Compound; Symmetry; Theory; Result
Hg3MgSe7Zn3; P1; PET-OMat-S (machine-learned potential); volume 27 Å³/atom
Al3CoTi2; P4/mmm; r2SCAN+SOC; density of states within about 0.2 eV of the Fermi level 0.722 states/eV per atom